{"compound": "tetragonal AgCsBr2", "space_group": "No. 123", "method": "WC", "remark": "doubtful: it includes the strain energy of another functional's geometry", "mixing energy relative to AgBr and CsBr in the Fm-3m structure [meV/atom]": 298.3}